DFT (r2SCAN) run on BiLa5Pd2 in I4/mcm finished: formation energy per atom = -0.73 eV per atom
DFT (r2SCAN) run on HfNiGa2 in I4mm finished: formation energy per atom = -0.58 eV per atom
DFT (r2SCAN) run on Cs2Cu3F12Zr in P21/m finished: formation energy per atom = -2.77 eV per atom
DFT (r2SCAN) run on AuIn2 in C2/m finished: formation energy per atom = -0.23 eV per atom; vs expt.: AuIn2 (Fm-3m): formation enthalpy -18 kcal/mol (298.15 K)
r²SCAN+rVV10 run on AgCa2Cl6Tl in R3 finished: formation energy per atom = -2.03 eV per atom
r²SCAN+U run on BiFe2O6Sn in P1 finished: formation energy per atom = -1.60 eV per atom
r²SCAN+rVV10 run on MgSb3 in Cmcm finished: formation energy per atom = -0.08 eV per atom
DFT (r2SCAN) run on CdNdOP in R-3m finished: formation energy per atom = -1.91 eV per atom
DFT (r2SCAN) run on BaCuO3Sr in Imm2 finished: formation energy per atom = -2.23 eV per atom
r²SCAN+rVV10 run on Br5GaZr in C2/c finished: formation energy per atom = -1.21 eV per atom
DFT (r2SCAN) run on AlMgSc in P63/mmc finished: formation energy per atom = -0.26 eV per atom
r²SCAN+U run on Ni2O6Rb2Te in C2/m finished: formation energy per atom = -1.48 eV per atom
r²SCAN+rVV10 run on C11H11CuN3O8 in P-1 finished: formation energy per atom = -0.42 eV per atom
DFT (r2SCAN) run on CdF6LiPd in P42nm finished: formation energy per atom = -2.16 eV per atom
r²SCAN+rVV10 run on K2HfCl8 in C2/m finished: formation energy per atom = -1.88 eV per atom
DFT (r2SCAN) run on Al3Au2NiScZr2 in Amm2 finished: formation energy per atom = -0.74 eV per atom